{"formula": "In-Ga-Zn oxide (amorphous, 1:3:2 metal atomic ratio)", "case": "Ga atom (bonded to 4 O at 1.80 to 1.86 Å) (the lower in coupling of 2 such), quenched, defect-free, sample ID 4", "xc": "LAK on r2SCAN geometries", "remark": "such values missed their lab check; a learned potential made the glass", "quadrupole coupling C_Q of ⁷¹Ga [MHz]": -13.0}
{"formula": "amorphous InGaZnO4 of low density (5.24 g/cm³)", "case": "Ga atom (bonded to 4 O; 3.76 Å from the defect) at an O vacancy holding one H (charge +1; as H on metal; the missing O was bonded to 1 In and 2 Zn; nearest metals Zn at 1.8 Å, In at 2.2 Å, Zn at 2.9 Å, Ga at 3.1 Å and Ga at 3.2 Å)", "xc": "HSE06 on r2SCAN geometries", "remark": "such values missed their lab check; a learned potential made the glass", "quadrupole coupling C_Q of ⁷¹Ga [MHz]": 18.2}
{"formula": "In-Ga-Zn oxide (amorphous, 3:1:1 metal atomic ratio)", "case": "Ga atom (bonded to 4 O at 1.83 to 1.87 Å), quenched, defect-free, sample ID 4", "xc": "LAK on r2SCAN geometries", "remark": "such values missed their lab check; a learned potential made the glass", "quadrupole coupling C_Q of ⁷¹Ga [MHz]": -14.9}
{"formula": "a-InGaO (In:Ga = 1:1)", "case": "Ga atom (neighbours O at 1.84, 1.86, 1.87 and 1.89 Å; nearest metal Ga at 3.02 Å; 3.1 Å from the defect) at interstitial H (charge +1; as a hydroxyl; nearest metals In at 2.7 Å, Ga at 2.7 Å, In at 2.7 Å, Ga at 2.8 Å and In at 2.9 Å)", "xc": "DFT (r2SCAN)", "remark": "such values missed their lab check; a learned potential made the glass; includes a lasting rearrangement of the glass", "quadrupole coupling C_Q of ⁷¹Ga [MHz]": -13.8, "field-gradient asymmetry η": 0.43}
{"formula": "In-Ga-Zn oxide (amorphous, 2:2:1 metal atomic ratio)", "case": "Ga atom (bonded to 5 O at 1.83 to 2.19 Å), quenched, defect-free, sample ID 4", "xc": "HSE06 on r2SCAN geometries", "remark": "such values missed their lab check; a learned potential made the glass; the sign means little, as η is near 1", "quadrupole coupling C_Q of ⁷¹Ga [MHz]": -12.2}
{"formula": "In-Ga-Zn oxide (amorphous, 1:1:4 metal atomic ratio)", "case": "Ga atom (bonded to 4 O; 3.51 Å from the defect) at an O vacancy (charge 0; the missing O was bonded to 4 Zn; nearest metals Zn at 1.7 Å, Zn at 1.8 Å, Zn at 2.0 Å, Zn at 2.1 Å and Zn at 2.8 Å)", "xc": "DFT (r2SCAN)", "remark": "such values missed their lab check; a learned potential made the glass", "quadrupole coupling C_Q of ⁷¹Ga [MHz]": 17.0, "field-gradient asymmetry η": 0.70}
{"formula": "Ga₂O₃ with an amorphous structure", "case": "Ga atom (bonded to 4 O; 3.33 Å from the defect) at interstitial H (charge -1; as H on metal; nearest metals Ga at 1.5 Å, Ga at 1.9 Å, Ga at 2.9 Å, Ga at 3.2 Å and Ga at 3.3 Å)", "xc": "DFT (r2SCAN)", "remark": "such values missed their lab check; a learned potential made the glass; usually not the lowest form at this charge", "quadrupole coupling C_Q of ⁷¹Ga [MHz]": 25.9, "field-gradient asymmetry η": 0.45}
{"formula": "In-Ga-Zn oxide (amorphous, 1:3:6 metal atomic ratio)", "case": "Ga atom (bonded to 4 O at 1.80 to 1.89 Å) (the lower in coupling of 2 such), quenched, defect-free, sample ID 2", "xc": "LAK on r2SCAN geometries", "remark": "such values missed their lab check; a learned potential made the glass", "quadrupole coupling C_Q of ⁷¹Ga [MHz]": -9.8}
{"formula": "a-InGaO (In:Ga = 1:5)", "case": "Ga atom (neighbours O at 1.88, 1.88, 1.93 and 1.97 Å; H at 1.69 Å; nearest metal Ga at 2.79 Å; 1.69 Å from the defect) at interstitial H (charge -1; as H on metal; nearest metals Ga at 1.7 Å, Ga at 1.8 Å, Ga at 2.3 Å, Ga at 2.8 Å and In at 3.3 Å)", "xc": "LAK on r2SCAN geometries", "remark": "such values missed their lab check; a learned potential made the glass; usually not the lowest form at this charge", "quadrupole coupling C_Q of ⁷¹Ga [MHz]": 16.6, "field-gradient asymmetry η": 0.28}
{"formula": "amorphous In-Ga oxide (In:Ga = 1:2)", "case": "Ga atom (bonded to 5 O at 1.86 to 2.06 Å) (the higher in coupling of 2 such), defect-free, quenched sample 1", "xc": "DFT (r2SCAN)", "remark": "such values missed their lab check; a learned potential made the glass", "quadrupole coupling C_Q of ⁷¹Ga [MHz]": -16.2, "field-gradient asymmetry η": 0.63}
{"formula": "In-Ga-Zn oxide (amorphous, 1:2:1 metal atomic ratio)", "case": "Ga atom (bonded to 4 O; 3.48 Å from the defect) at an O vacancy holding two H (charge 0; as two H on metals; the missing O was bonded to 1 In, 2 Ga and 1 Zn; nearest metals Zn at 1.9 Å, Ga at 2.0 Å, In at 2.2 Å, Ga at 3.0 Å and Ga at 3.2 Å)", "xc": "LAK on r2SCAN geometries", "remark": "such values missed their lab check; a learned potential made the glass; includes a lasting rearrangement of the glass", "quadrupole coupling C_Q of ⁷¹Ga [MHz]": 22.4}
{"formula": "In-Ga-Zn oxide (amorphous, 1:4:1 metal atomic ratio)", "case": "Ga atom (bonded to 4 O; 3.86 Å from the defect) at interstitial H (charge -1; as H on metal; nearest metals In at 1.9 Å, In at 2.0 Å, Zn at 2.8 Å, In at 2.9 Å and Ga at 3.2 Å)", "xc": "LAK on r2SCAN geometries", "remark": "such values missed their lab check; a learned potential made the glass; usually not the lowest form at this charge", "quadrupole coupling C_Q of ⁷¹Ga [MHz]": 15.7}